Computed values

Task: estimate the r²SCAN+SOC result for holes in the valence band of orthorhombic LaAsS (Pnma) (remark: The undoped crystal's own electrons and holes change the coefficient by 10 μV/K or more up to 10¹⁸ per cm³ at 300 K, up to 10¹⁹ at 600 K and up to 10²⁰ at 900 K, and the second set's often at heavier doping and lower temperature too. Those values, of which some even have their sign reversed, hang on the gap, and on giving electrons and holes the same relaxation time. r2SCAN usually makes a gap too narrow. HSE06 gives these bands a gap of 0.11 eV).
Answer: Seebeck coefficient at 600 K and a carrier concentration of 1e+18 cm⁻³ -27 uV/K, Seebeck coefficient at 600 K and a carrier concentration of 1e+19 cm⁻³ 59 uV/K, Seebeck coefficient at 600 K and a carrier concentration of 1e+20 cm⁻³ 75 uV/K and Seebeck coefficient at 600 K and a carrier concentration of 1e+21 cm⁻³ 52 uV/K

Q: What does r²SCAN+SOC give for CB electrons in orthorhombic BaRu2Ge2 (Fddd) (remark: The undoped crystal's own electrons and holes change the coefficient by 10 μV/K or more up to 10²¹ per cm³ at 300 K, up to 10²¹ at 600 K and up to 10²¹ at 900 K, and the second set's often at heavier doping and lower temperature too. Those values, of which some even have their sign reversed, hang on the overlap, and on giving electrons and holes the same relaxation time. HSE06 gives these bands no gap)?
A: The Seebeck coefficient at 600 K and a carrier concentration of 1e+18 cm⁻³ is 30 uV/K, the Seebeck coefficient at 600 K and a carrier concentration of 1e+19 cm⁻³ is 30 uV/K, the Seebeck coefficient at 600 K and a carrier concentration of 1e+20 cm⁻³ is 27 uV/K and the Seebeck coefficient at 600 K and a carrier concentration of 1e+21 cm⁻³ is -21 uV/K.